crystal  space group  system  functional  computed energy gap [eV]
MoSeTe  P6₃mc  freestanding sheet, 1 layer  HSE06@PBE  1.84